Computed values

## NiCrO₄ (nickel(II) chromate) (Cmcm)
r²SCAN+U results
net moment: 0.00 μB/atom

## Zr₂Rh₃Si₄ (Cmce)
DFT (r2SCAN) results
energy of formation: -1.00 eV/atom

## In₃Al₂N₅ (P2₁)
DFT (r2SCAN) results
calculated band gap: 1.57 eV
observed: Al0.40In0.60N (alloy, P63mc): optical gap = 2.3 eV (film, 298 K, apparent gap, high residual carrier concentration, optical transmittance)

## CsTiF₅ (Pnma)
hybrid DFT (HSE06) results
calculated band gap: 6.61 eV

## Cu₃NiO₆ (R-3)
r²SCAN+U results
largest atomic moment: 1.32 μB
magnetisation: 0.24 T
size of the spin polarisation at Fermi level: 35 %
lead of parallel spins over the best other order: -43 meV per magnetic atom

## Li₂La₂Ge₃ (Cmcm)
DFT (r2SCAN) results
net moment: 0.00 μB/atom

## RbFe2S3 (Cmcm)
r²SCAN+rVV10 results
largest atomic moment: 3.06 μB
magnetisation: 0.00 T
lead of parallel spins over the best other order: -528 meV per magnetic atom

## Mg₂Ti₂Se₅ (P1)
r²SCAN+rVV10 results
energy of formation: -1.38 eV/atom

## β-tellurium(VI) oxide(21-31)
DFT (r2SCAN) results
ionization energy: 6.34 eV

## Th₂AsS (R-3m)
DFT (r2SCAN) results
shear modulus: 43 GPa
Young's modulus: 115 GPa

## Ca₃La₂N₄ (C2/c)
DFT (r2SCAN) results
energy of formation: -1.15 eV/atom

## NaLi5Ba3Fe3Al3As8P (Pmmn)
DFT-PBEsol results
shear modulus: 37 GPa
Young's modulus: 91 GPa

## MnFeCo₂Al₄ (Imm2)
DFT (r2SCAN) results
net moment: 0.00 μB/atom

## Mg₃FeInN₄ (P3m1)
DFT (r2SCAN) results
largest atomic moment: 3.38 μB
magnetisation: 0.00 T
lead of parallel spins over the best other order: -409 meV per magnetic atom

## Mg2(BO3)(OH) (Pna21)
r²SCAN+rVV10 results
density: 2.96 g/cm³
energy above competing phases: 41 meV/atom
cohesive energy: 5.53 eV/atom

## V₂CuSn (P4/mmm)
DFT (r2SCAN) results
net moment: 0.00 μB/atom

## ZrNb₂Fe₄Si (R3m)
DFT-PBEsol results
largest atomic moment: 1.55 μB
magnetisation: 0.00 T
size of the spin polarisation at Fermi level: 0.00 %
lead of parallel spins over the best other order: -17 meV per magnetic atom

## ZnFe₄GaO₈ (R3m)
r²SCAN+U results
energy of formation: -1.74 eV/atom

## CoI2O8 (Ama2)
r²SCAN+U results
remark: the magnetic order is undecided
largest atomic moment: 0.90 μB
magnetisation: 0.08 T
lead of parallel spins over the best other order: 0.0 meV per magnetic atom

## Sc₂CrMoN₄ (P1)
DFT (r2SCAN) results
bulk modulus: 238 GPa

## YAgTa₂Te₆ (P-1)
r²SCAN+rVV10 results
density: 7.69 g/cm³
energy above competing phases: 53 meV/atom
cohesive energy: 4.56 eV/atom
states at Fermi level: 0.38 per eV per atom

## CaYMn2O6 (Pmc21)
DFT (r2SCAN) results
calculated band gap: 0.00 eV

## PbMnZrO₅ (P4/nmm)
r²SCAN+U+rVV10 results
net moment: 0.38 μB/atom

## Mg3Rh2Sb4 (R3)
r²SCAN+rVV10 results
energy of formation: -0.43 eV/atom